DFT results

Au3SbBi2, (100) film, about 14 Å thick ({11-20} on the underlying hexagonal axes), with Pb for the outermost Bi by v2-sregTM => density of states N(E) averaged over approximately EF ± 0.2 eV 0.437 states/eV per atom
Au2 Ca1 Sr2 (P4/mbm, #127), (100) facet, 12.1 Å film by MS-PBEl => density of states N(E) averaged over approximately EF ± 0.2 eV 0.619 states/eV per atom
Zr2CS MAX phase (P63/mmc), (11-20) surface, 8.5 Å film by LDA => density of states N(E) averaged over approximately EF ± 0.2 eV 0.479 states/eV per atom
Al2 Ca1 Cu2 (P4/nmm, #129), (100) facet, 8.3 Å film by PBEsol (remark: doubtful) => density of states N(E) averaged over approximately EF ± 0.2 eV 0.544 states/eV per atom